Crystal  Symmetry  System  Functional  Remark  Result
V4O9  Pnma  +0.5% uniaxial strain along [010]  PBEsol  -  DOS within ~0.4 eV of EF 0.321 states/eV per atom; spin polarization P close to the Fermi level 51.17 %; max. atomic spin moment ms 0.769 μB; strain energy Es 0.219 meV/atom; uniaxial stress (+ tensile, − compressive) 1.284 GPa
VTi3C2P2  P3m1  -  LDA  -  DOS within ~0.4 eV of EF 0.483 states/eV per atom
SnY4La4Ge3O2  Amm2  -  PBEsol  -  DOS within ~0.4 eV of EF 0.767 states/eV per atom
HfTi3Se8  C2/m  -  GFN1-xTB (tight binding)  doubtful: it relaxed to a cell whose proportions differ from the given one's by over 8%  DOS within ~0.4 eV of EF 1.620 states/eV per atom; GH 41.08 GPa; VRH Young's modulus 102.8 GPa; Voigt-Reuss-Hill Poisson ratio ν_VRH 0.251; longitudinal wave speed cL in a polycrystal 4.375 km s⁻¹; isotropic aggregate VS 2.521 km s⁻¹
ZrNb2MoS8  P3m1  -  LDA  -  DOS within ~0.4 eV of EF 0.467 states/eV per atom
Sn2VTiS8  P2/m  -  r2SCAN+D3(BJ)  -  DOS within ~0.4 eV of EF 0.272 states/eV per atom; spin polarization P close to the Fermi level 58.81 %; max. atomic spin moment ms 1.130 μB
ScBi4Se7  P-3m1  -  rVV10  -  DOS within ~0.4 eV of EF 0.542 states/eV per atom
Cu7Ni5  P3m1  -  vdW-DF2  -  DOS within ~0.4 eV of EF 0.935 states/eV per atom; spin polarization P close to the Fermi level -27.91 %; max. atomic spin moment ms 0.395 μB
Si2SbTe2Se  Pm  -  rVV10  -  DOS within ~0.4 eV of EF 0.255 states/eV per atom
InGa6As5Bi2  Imm2  (001) plane strained biaxially by +2.25%, remaining dimensions unchanged  PBEsol  -  DOS within ~0.4 eV of EF 0.105 states/eV per atom; strain energy Es 9.373 meV/atom; half-trace of the in-plane stress tensor (compression negative) 2.585 GPa
SnPb3Mg2S6  P3m1  -  WC  -  DOS within ~0.4 eV of EF 0.052 states/eV per atom
SnGeSi7C3  Cm  -  HSE06  -  DOS within ~0.4 eV of EF 0.127 states/eV per atom
pyrochlore SnPbO3  -  P = 4 GPa  HSE06  -  DOS within ~0.4 eV of EF 0.349 states/eV per atom
Pt3Co7Fe2  Cm  (001) biaxial strain, ε = -1%  PBEsol  -  DOS within ~0.4 eV of EF 1.049 states/eV per atom; spin polarization P close to the Fermi level -45.32 %; max. atomic spin moment ms 2.710 μB; strain energy Es 3.251 meV/atom; half-trace of the in-plane stress tensor (compression negative) -4.507 GPa
Al2BN2P  P3m1  -  LDA  -  DOS within ~0.4 eV of EF 0.139 states/eV per atom
Y2NiGe3  P6/mmm  -  vdW-DF-cx  -  DOS within ~0.4 eV of EF 0.389 states/eV per atom